DFT results

| compound | case | method | remark | result |
|---|---|---|---|---|
| hydroxylated m-HfO2(-111) surface (OH coverage: 2.3 nm⁻² terminal, 2.3 nm⁻² bridging) | those unreacted O-H bonds that were held in place (3 per cell) around the step Mo(CO)6 → Mo(CO)5* + CO, simulation cell of 1.3 nm² | finite-field PBEsol | not checked against measurements; each bond is taken as a local mode | total IR intensity of their stretching modes before the reaction step (electric field normal to the surface) 94 km/mol |
| surface-hydroxylated α-Al2O3(0001) with bridge-bonded OH at an areal density of 15.3 nm⁻² | those unreacted O-H bonds that were held in place (15 per cell) around the step O-H* + HfCl4 → O-HfCl3* + HCl, simulation cell of 1.4 nm² | finite-field PBEsol | not checked against measurements; each bond is taken as a local mode | total IR intensity of their stretching modes before the reaction step (electric field normal to the surface) 89 km/mol |
| Si(100)-(2×1), with one H on each dimer atom | those unreacted Si-H bonds that were held in place (7 per cell) around the step Si-H* + SiMe3(NMe2) → Si-SiMe3* + HNMe2, 1.2 nm² cell | finite-field PBEsol | not checked against measurements; the product may have lower forms; each bond is taken as a local mode | total infrared stretching intensity after the reaction step, polarised perpendicular to the surface 79 km/mol |
| α-cristobalite SiO2(101) with a single-silanol density of 4.9 nm⁻² | those unreacted O-H bonds that were held in place (4 per cell) around the step O-HfCl3* + iPrOH → O-HfCl2(OiPr)* + HCl (earlier: HfCl4 binds at O-H and loses Cl as HCl), simulation cell of 1.6 nm² | finite-field PBEsol | not checked against measurements; another conformer than in r2SCAN+rVV10; each bond is taken as a local mode | total IR intensity of their stretching modes before the reaction step (electric field normal to the surface) 161 km/mol |